Calculated properties

At the RPBE on rescaled r2SCAN geometries level, a free-standing 1.69 nm thick (110) film of Al2Sc (Fd-3m) (13 atomic layers, both faces Al-terminated, 300 K, current along [1-10]) (remark: not checked against measurements) shows a conductance per unit width in the ballistic limit of 9.19 G₀/nm, an area-normalized ballistic conductance of 0.416 ×10¹⁵ S/m², a ballistic conductance per area normalized to the bulk value of 0.780 and a conductivity relative to bulk at the same constant relaxation time of 0.614.
At the PBEsol + non-self-consistent spin-orbit coupling on rescaled r2SCAN geometries level, an unsupported 0.81-nm-thick nanosheet with (112) faces, made of diplatinum silicide (Pt2Si) (#139) (4 atomic layers, 300 K, current along [11-1]) (remark: not checked against measurements) shows a conductance per unit width in the ballistic limit of 7.82 G₀/nm, an area-normalized ballistic conductance of 0.746 ×10¹⁵ S/m², a ballistic conductance per area normalized to the bulk value of 0.986 and a conductivity relative to bulk at the same constant relaxation time of 0.800.
At the r²SCAN level, an unsupported 1.27-nm-thick nanosheet with (101) faces, made of Os2Al3 (#139) (21 atomic layers, both faces Al-terminated and cut 0.59 Å above the next Al layer, 300 K, current along [010]) (remark: not checked against measurements; magnetic here, unlike the bulk, perhaps spuriously; functionals differ widely on its moments) shows a ballistic conductance per unit width at E − EF = -0.2 eV of 7.64 G₀/nm, a ballistic conductance per unit width at E − EF = -0.1 eV of 7.07 G₀/nm, a ballistic conductance per unit width at E − EF = +0.1 eV of 7.50 G₀/nm and a ballistic conductance per unit width at E − EF = +0.2 eV of 7.70 G₀/nm.
According to PBEsol on rescaled r2SCAN geometries, a free-standing 0.37 nm thick (010) film of Ni2Si (Pnma) (2 atomic layers, 300 K, current along [001]) (remark: not checked against measurements) has a ballistic conductance per unit width at E − EF = -0.2 eV of 5.05 G₀/nm, a ballistic conductance per unit width at E − EF = -0.1 eV of 4.92 G₀/nm, a ballistic conductance per unit width at E − EF = +0.1 eV of 5.15 G₀/nm and a ballistic conductance per unit width at E − EF = +0.2 eV of 4.36 G₀/nm.
At the r²SCAN level, an unsupported 0.68-nm-thick nanosheet with (111) faces, made of ScAl (#221) (7 atomic layers, both faces Al-terminated, 300 K, current along [10-1]) (remark: not checked against measurements) shows a ballistic conductance per unit width at E − EF = -0.2 eV of 3.93 G₀/nm, a ballistic conductance per unit width at E − EF = -0.1 eV of 2.34 G₀/nm, a ballistic conductance per unit width at E − EF = +0.1 eV of 3.36 G₀/nm and a ballistic conductance per unit width at E − EF = +0.2 eV of 2.59 G₀/nm.
According to RPBE on rescaled r2SCAN geometries, a free-standing 1.18 nm thick (111) film of Mo (Im-3m) (13 atomic layers, with 5.8 Cl atoms/nm² adsorbed in an ordered layer on the top face, 300 K, current along [10-1]) (remark: not checked against measurements) has a ballistic conductance per unit width at E − EF = -0.2 eV of 6.32 G₀/nm, a ballistic conductance per unit width at E − EF = -0.1 eV of 6.69 G₀/nm, a ballistic conductance per unit width at E − EF = +0.1 eV of 6.10 G₀/nm and a ballistic conductance per unit width at E − EF = +0.2 eV of 4.18 G₀/nm.
According to PBEsol on rescaled r2SCAN geometries, a free-standing 0.71 nm thick (111) film of Ag (Fm-3m) (3 atomic layers, with 6.9 Cl atoms/nm² adsorbed in an ordered layer on the top face, 300 K, current along [1-21]) (remark: not checked against measurements; the adsorbed atoms are so close that they probably repel and overlap) has a ballistic conductance per unit width at E − EF = -0.2 eV of 7.88 G₀/nm, a ballistic conductance per unit width at E − EF = -0.1 eV of 8.13 G₀/nm, a ballistic conductance per unit width at E − EF = +0.1 eV of 6.59 G₀/nm and a ballistic conductance per unit width at E − EF = +0.2 eV of 6.62 G₀/nm.
At the PBEsol on rescaled r2SCAN geometries level, an unsupported 1.06-nm-thick nanosheet with (110) faces, made of OsAl (#221) (5 atomic layers, 300 K, current along [1-10]) (remark: not checked against measurements) shows a ballistic conductance per unit width at E − EF = -0.2 eV of 13.0 G₀/nm, a ballistic conductance per unit width at E − EF = -0.1 eV of 13.2 G₀/nm, a ballistic conductance per unit width at E − EF = +0.1 eV of 11.7 G₀/nm and a ballistic conductance per unit width at E − EF = +0.2 eV of 11.4 G₀/nm.